DFT results

- Fe1 La4 O1 S6 (Cm): r2SCAN elastic constant C11 108 GPa, elastic constant C12 58.6 GPa, elastic constant C13 42.0 GPa, elastic constant C22 113 GPa, elastic constant C23 44.6 GPa, elastic constant C33 113 GPa